First-principles data

- Zr$_{2}$MnGe$_{2}$ (P4/mbm): DFT-r2SCAN CIELAB lightness 74, CIELAB a* 1, color parameter b* 3, CIELAB chroma 3
- tribromoborane (P6$_{3}$/m): r²SCAN+rVV10 shifted to the HSE06 gap long-wavelength refractive index 1.79, electronic contribution to the dielectric constant 3.21, index of refraction at 589 nm 1.83, birefringence in the long-wavelength limit 0.251, birefringence at 589 nm 0.276, Abbe number (ν$_{d}$) 31
- NbPdCu (P-6m2): DFT-r2SCAN real part ε$_{1}$ of the complex permittivity for 633 nm light 1.1, absorptive part ε$_{2}$ of the complex permittivity for 633 nm light 21
- Fe2GaSi (Pm-3m): DFT-r2SCAN incompressibility 237 GPa
- CaYAu2In4 (Amm2): DFT-r2SCAN avg. Bader charge (Ca) 1.39 e, avg. Bader charge (Y) 1.65 e, avg. Bader charge (Au) -1.44 e, avg. Bader charge (In) -0.04 e
- Rb$_{3}$Tl$_{3}$CaBr$_{8}$ (R-3m): DFT-HSE06 calculated E$_{g}$^dir 4.61 eV, calculated SOC-corrected band gap 4.15 eV, calculated minimum vertical band gap in the presence of SOC 4.37 eV
- Ag2ZnSiS4 (Pc): GW (G₀W₀@r²SCAN) calculated band-gap energy 3.10 eV [observed: optical gap 3.28 eV]
- NiMnN$_{2}$ (I-42d): DFT-r2SCAN elastic modulus c$_{11}$ 223 GPa, elastic modulus c$_{12}$ 160 GPa, elastic modulus c$_{13}$ 156 GPa, elastic modulus c$_{33}$ 217 GPa, elastic modulus c$_{44}$ 61.9 GPa, elastic modulus c$_{66}$ 56.0 GPa
- platinum (Fm-3m): DFT-r2SCAN average Bader volume of Pt 15.3 Å3
- strontium metatantalate (P4/mmm): DFT-r2SCAN electron eff. mass (ab plane) 0.30 m_e, electron mass parallel to the c-axis 22 m_e
- C$_{18}$H$_{14}$ClN$_{3}$O$_{3}$ (P-1): r²SCAN+rVV10 shifted to the HSE06 gap long-wavelength refractive index 1.80, electronic contribution to the dielectric constant 3.24, index of refraction at 589 nm 1.85, birefringence in the long-wavelength limit 0.283, birefringence at 589 nm 0.319, Abbe number (ν$_{d}$) 22
- Cu2SiTe3 (Fdd2): r²SCAN+rVV10 calculated E$_{g}$^dir 0.33 eV, calculated SOC-corrected band gap 0.21 eV
- In3CrO6 (P21/c): r²SCAN+U electron effective mass for density of states calculations 0.27 m_e, effective DOS N$_{c}$ (T = 300 K) 3.4e+18 cm⁻³, energy difference from the first conduction band to the next with the same spin 1.72 eV, hole mass 5.0 m_e, m*$_{DOS}$,h 4.7 m_e, effective density of states in the valence band at 300 K 2.6e+20 cm⁻³
- Y$_{4}$Ga$_{3}$Sn (Pmm2): DFT-r2SCAN avg. Bader charge (Y) 1.56 e, avg. Bader charge (Ga) -1.53 e, avg. Bader charge (Sn) -1.64 e
- Mg$_{3}$SnN (Pm-3m): DFT-r2SCAN electric field gradient V$_{zz}$ at Mg -3.41 ×10²¹ V/m², EFG asymmetry parameter η at the Mg site 0.00, magnitude of the Mg quadrupole coupling constant 16.4 MHz, highest ν$_{NQR}$(Mg) 4.92 MHz, electric field gradient V$_{zz}$ at Sn 0.00 ×10²¹ V/m², electric field gradient V$_{zz}$ at N 0.00 ×10²¹ V/m²
- Mg8Pd2Au (C2/m): DFT-r2SCAN real part ε$_{1}$ of the complex permittivity for 633 nm light -19, absorptive part ε$_{2}$ of the complex permittivity for 633 nm light 14
- Ba$_{7}$Sc$_{6}$Al$_{2}$O$_{19}$ (P6$_{3}$/mmc): r²SCAN shifted to the HSE06 gap refractive index for 589 nm light polarised normal to the c axis 1.96, refractive index n$_{c}$ at 589 nm 2.01
- Y6Mg23Au (Fm-3m): DFT-r2SCAN D(E$_{F}$) with spin-orbit interaction 0.71 per eV per atom
- ScCdSn (Cmmm): DFT-r2SCAN Im ε$_{inter}$ at ħω = 3 eV 15, Im ε$_{inter}$ at ħω = 5 eV 8.8
- Ca$_{4}$Te$_{3}$I$_{2}$ (C2/m): r²SCAN+rVV10 electron effective mass for density of states calculations 0.65 m_e, effective DOS N$_{c}$ (T = 300 K) 1.3e+19 cm⁻³, CB1–CB2 separation 0.84 eV, hole mass 1.1 m_e, m*$_{DOS}$,h 1.8 m_e, effective density of states in the valence band at 300 K 5.9e+19 cm⁻³
- tetragonal Ti2Ni2AlBi (I-42d, tetragonal): DFT-r2SCAN band-gap shift per unit pressure 6.2 meV/GPa, calculated derivative of the band gap with respect to ln V -0.79 eV, calculated direct-gap volume deformation potential a$_{V}$ -0.79 eV, bulk modulus of elasticity 128 GPa
- SrCa$_{7}$Mn$_{7}$TiO$_{21}$ (P1): DFT-HSE06 calculated E$_{g}$ (one spin channel) 3.01 eV
- La$_{2}$MgAg$_{4}$Zn$_{3}$ (P-4m2): DFT-r2SCAN La 5d orbital occupancy per atom 2.5, centroid of the occupied La 5d PDOS (E$_{F}$ = 0) -1.93 eV, La 4f orbital occupancy per atom 0.2, centroid of the occupied La 4f PDOS (E$_{F}$ = 0) -1.49 eV, Ag 4d orbital occupancy per atom 9.8, centroid of the occupied Ag 4d PDOS (E$_{F}$ = 0) -5.18 eV
- BaZnSbI (R-3m): r²SCAN+rVV10 D(E$_{F}$) with spin-orbit interaction 0.01 per eV per atom